Simulation summary

formula	case	functional	remark	E_th (thermochemical, 0 K) [eV]
gas-phase dissociative ionization e⁻ + SiH3Et → SiH3⁺ + C2H5 + 2 e⁻	-	r2SCAN-D4//ωB97X-D3(BJ)	not checked against measurements	11.58
gas-phase negative ion formation via e⁻ + ZnCl(NH2) → Zn(NH2) + Cl⁻	-	r2SCAN-D4//ωB97X-D3(BJ)	not checked against measurements	0.98
the gas-phase dissociative ionization e⁻ + RhCp(CO)(PF3) → RhCp(CO)⁺ + PF3 + 2 e⁻	-	r2SCAN-D4//ωB97X-D3(BJ)	not checked against measurements	9.38
gas-phase ion-pair formation e⁻ + Ti(SiH3)(OMe)3 → Ti(SiH3)(OMe)2⁺ (rearranged) + OCH3⁻ + e⁻	-	PBE0-D3(BJ)//ωB97X-D3(BJ)	not checked against measurements; a ground state's spin is unsure	9.58
the gas-phase ion-pair formation e⁻ + Si(nPr)F3 → SiF3⁻ + nPr⁺ (rearranged) + e⁻	-	CCSD(T)//ωB97X-D3(BJ)	not checked against measurements	9.12
gas-phase dissociative electron attachment e⁻ + Mo(OMe)4 → Mo(OMe)3⁻ + OCH3	-	ωB97M-V//ωB97X-D3(BJ)	not checked against measurements; a ground state's spin is unsure	2.72
gas-phase dissociative electron attachment e⁻ + SiI(OMe)2 → SiI(OMe) + OCH3⁻	-	ωB97M-V//ωB97X-D3(BJ)	not checked against measurements	1.29
the gas-phase dissociative electron attachment e⁻ + PhSH → Ph + SH⁻	parent molecule: benzenethiol	CCSD(T)//ωB97X-D3(BJ)	not checked against measurements	1.46
gas-phase dissociative ionization e⁻ + ZnMeF → ZnF + CH3⁺ + 2 e⁻	-	CCSD(T)//ωB97X-D3(BJ)	not checked against measurements	13.15
gas-phase ion-pair formation e⁻ + GeMe(CF3) → Ge(CF3)⁺ (rearranged) + CH3⁻ + e⁻	-	r2SCAN-D4//ωB97X-D3(BJ)	not checked against measurements	10.13
gas-phase dissociative electron attachment e⁻ + Hdmamp → dmamp⁻ + H	parent molecule: 1-dimethylamino-2-methyl-2-propanol, dmamp: 1-dimethylamino-2-methyl-2-propoxyl radical	r2SCAN-D4//ωB97X-D3(BJ)	not checked against measurements	2.37
process AlCl2(NH3)(g) + e⁻ → AlCl(NH3)(g) + Cl⁺(g) + 2e⁻	-	B2GP-PLYP-D3(BJ)//ωB97X-D3(BJ)	not checked against measurements	16.60
dissociative ionization of gaseous ReO by electron impact to form Re⁺ + O + 2 e⁻	-	ωB97M-V//ωB97X-D3(BJ)	not checked against measurements; a ground state's spin is unsure; lacks the spin-orbit correction	12.71
the gas-phase ion-pair formation e⁻ + AlCl(AsH3) → Al(AsH3)⁺ + Cl⁻ + e⁻	-	r2SCAN-D4//ωB97X-D3(BJ)	not checked against measurements	7.00
gas-phase negative ion formation via e⁻ + IrCl3 → IrCl2 + Cl⁻	-	r2SCAN-D4//ωB97X-D3(BJ)	not checked against measurements	-0.84
gas-phase negative ion formation via e⁻ + PtCl2 → PtCl + Cl⁻	-	ωB97M-V//ωB97X-D3(BJ)	not checked against measurements	-0.25
MoBr(CO)⁻ + CO channel of dissociative attachment to MoBr(CO)2 in the gas phase	-	CCSD(T)//ωB97X-D3(BJ)	not checked against measurements; a ground state's spin is unsure	-0.34
gas-phase dissociative ionization e⁻ + nPrSH → CH3CH2CH2S⁺ (rearranged) + H + 2 e⁻	parent molecule: 1-propanethiol	CCSD(T)//ωB97X-D3(BJ)	not checked against measurements	10.63
the gas-phase dissociative electron attachment e⁻ + Hf(NH2)2(NMe2) → Hf(NH2)(NMe2) + NH2⁻	-	CCSD(T)//ωB97X-D3(BJ)	not checked against measurements	3.44
ionizing electron–Al(CF3)Cl2 collision in the gas phase that yields the AlCl2 cation, a neutral CF3 fragment and 2 free electrons	-	r2SCAN-D4//ωB97X-D3(BJ)	not checked against measurements	10.93
the gas-phase ion-pair formation e⁻ + SnCl3(NHMe) → SnCl3⁻ + NHMe⁺ (rearranged) + e⁻	-	PBE0-D3(BJ)//ωB97X-D3(BJ)	not checked against measurements	4.68
reaction CF3SH(g) + e⁻ → CF3(g) + SH⁻(g)	parent molecule: trifluoromethanethiol	PBE0-D3(BJ)//ωB97X-D3(BJ)	not checked against measurements	0.98
gas-phase dissociative ionization e⁻ + MoO2Cl2(py) → MoO2Cl(py)⁺ + Cl + 2 e⁻	py: pyridine	r2SCAN-D4//ωB97X-D3(BJ)	not checked against measurements	10.23
gas-phase dissociative electron attachment e⁻ + ZrCpH2 → ZrCpH⁻ + H	-	r2SCAN-D4//ωB97X-D3(BJ)	not checked against measurements; a ground state's spin is unsure	2.17